Simulation summary

At the DFT-HSE06 level, the neutral Se_{Si} defect in Y8Si3Te3Se (R-3m) (30-atom simulation cell, with respect to the elemental phases) (remark: doubtful: it includes the strain energy of another functional's geometry) shows a defect formation enthalpy ΔHf of -2.11 eV.